Simulation summary

compound & system & method & remark & normal stress at 24% strain [GPa] & normal stress at 27% strain [GPa] \\
\hline
substitutional Sc at the Σ5(210)[001] symmetric tilt grain boundary in fcc Cu & one Sc atom per 0.14 nm² of boundary, pulled along its normal at 0 K with the lateral lattice held, 30-site bicrystal 3.6 Å across at its narrowest with boundaries 12 Å apart, strain counted from the clean bicrystal's length, tension positive & RPBE & a rearranged structure's, as it has already given way in part & 10.2 & 8.8 \\